AM05 predicts that a Sn atom occupying a Nb lattice site in orthorhombic potassium niobate (1-in-8 replacement) (remark: doubtful: it includes the strain energy of another functional's geometry) has an energy of substitution of 5.04 eV.

MS-PBEl predicts that a Hg atom occupying an Al lattice site (11-fold site) in δ-Al3Ni2 (1-in-18 replacement) (remark: doubtful: it includes the strain energy of another functional's geometry) has an energy of substitution of 1.40 eV.